Calculated properties

Cu (Fm-3m), kink in the step along [1-10] on the (110) surface, unreconstructed, from the vicinal (15 17 -3) surface with kinks 7.6 Å apart and terraces 9.5 Å wide by LDA on rescaled PBEsol geometries (remark: the same calculation in r2SCAN+rVV10 missed its lab check; not converged with the slab's thickness or the k-mesh) → estimated mean kink–kink distance for noninteracting thermal kinks at T = 25 °C 150 nm, estimated mean kink–kink distance for noninteracting thermal kinks at T = 200 °C 11 nm